{"formula": "a-Si3N4 with 4.3 F/nm² and 4.3 NH/nm²", "case": "surface Si atom (bonded to 3 N, and to O of the adsorbate; 2.1 Å below the adsorbate-free surface's top heavy atom) beside reacted O2 (split into O (on N) and O (on Si)), adsorbate coverage of 0.86 per nm²", "xc": "r2SCAN ΔSCF on r2SCAN+rVV10 geometries", "remark": "its lab check passed, but had no case like this; one small patch, and a learned potential made the glass; the surface is metastable, as it has a lower form; other products may be lower", "Si 2p3/2 core ionization energy (relative to the vacuum level of the surface with no adsorbate, calibrated using one experimental peak) [eV]": 106.70, "ΔBE(Si 2p3/2) vs. the substrate peak [eV]": -0.31, "initial-state Si 2p3/2 chemical shift referenced to the substrate signal [eV]": -0.51, "final-state term of ΔE_B(Si 2p3/2) relative to the substrate peak [eV]": 0.20}
{"formula": "dimerized (100) surface of Si0.5Ge0.5 with (2×1) periodicity and one hydrogen atom adsorbed on each dimer atom", "case": "Si atom (in C4H13N2Si; bonded to H and 2 N, and to Si of the surface) of the adsorbed product of the step Si-H* + SiH(NMe2)3 → Si-SiH(NMe2)2* + HNMe2, adsorbate coverage of 0.82 per nm²", "xc": "r2SCAN ΔSCF on r2SCAN+rVV10 geometries", "remark": "its lab check passed, but had no case like this; one random arrangement of the alloy; the product may have lower forms", "Si 2p3/2 core ionization energy (relative to the vacuum level of the surface with no adsorbate, calibrated using one experimental peak) [eV]": 104.94, "ΔBE(Si 2p3/2) vs. the substrate peak [eV]": 0.99, "initial-state Si 2p3/2 chemical shift referenced to the substrate signal [eV]": -0.18, "final-state term of ΔE_B(Si 2p3/2) relative to the substrate peak [eV]": 1.17}